Calculated properties

Task: estimate the r²SCAN result for Hf on Al's site next to interstitial H in rhombohedral LaAlO3 (R-3c) (charge 0, C1 symmetry, local vibrational mode: the highest of 3 found about its light atoms, mainly a stretch of Hf-H).
Answer: fraction of the mode's kinetic energy localized on the defect's H atom 0.98 and vibration angle of the defect's H atom with respect to the c-axis 33 deg